Calculated properties

Sc2Ir4AlSi3 (P-4m2, no. 115) / r2SCAN meta-GGA / ρλ figure of merit along the worst transport axis: 18.5 ×10⁻¹⁶ Ω m²
Sc2Zr2Co2In5 (P2/m) / r2SCAN meta-GGA / mean Sc Bader volume: 12.1 Å3 / mean Zr Bader volume: 15.6 Å3 / mean Co Bader volume: 17.9 Å3 / mean In Bader volume: 26.5 Å3